DFT results

Calculations on RuPd (space group P4/nmm, no. 129) with r2SCAN yield a N(E_F) of 1.00 per eV per atom.
Calculations on Ca2Ir2Ge (space group C2/c) with r2SCAN yield a N(E_F) of 0.18 per eV per atom.
With r2SCAN, we obtain for Mg4Au2Ga3 (space group P-1) a N(E_F) of 0.28 per eV per atom.
With r2SCAN, we obtain for Mg₅Pt₂Ag (space group Pbam, no. 55) a N(E_F) of 0.28 per eV per atom.
Calculations on Zr₂Ni (space group C2/m, no. 12) with r2SCAN yield a N(E_F) of 0.95 per eV per atom.
With r2SCAN, we obtain for Mo₂Ni₆Cu (space group P4₂/mnm, no. 136) a N(E_F) of 0.50 per eV per atom.
With r2SCAN, we obtain for Nb₄InSnC₂ (space group P6̄m2, no. 187) a N(E_F) of 0.45 per eV per atom.
With r2SCAN, we obtain for Yb2AmNbO6 (space group Pc) a N(E_F) of 0.78 per eV per atom.
With r2SCAN, we obtain for UCuGa (space group P63/mmc) a N(E_F) of 0.81 per eV per atom.
With r2SCAN, we obtain for Ta4Mo3 (space group C2/m) a N(E_F) of 0.64 per eV per atom.
With r2SCAN, we obtain for Tb₅Ge₃B (space group P6₃/mcm, no. 193) a N(E_F) of 0.78 per eV per atom.
Calculations on Mg₂RuGa₆ (space group P3̄m1, no. 164) with r2SCAN yield a N(E_F) of 0.28 per eV per atom.
With r2SCAN, we obtain for MgCo₆Ge₆ (space group P6/mmm, no. 191) a N(E_F) of 0.33 per eV per atom.
With r2SCAN, we obtain for Ca₅Ag₄Sn (space group P4/mmm, no. 123) a N(E_F) of 0.64 per eV per atom.
Calculations on Ti₆ZnIn (space group P4/mmm, no. 123) with r2SCAN yield a N(E_F) of 0.84 per eV per atom.
Calculations on La₂Ru₁₂As₇ (space group P6̄, no. 174) with r2SCAN yield a N(E_F) of 0.45 per eV per atom.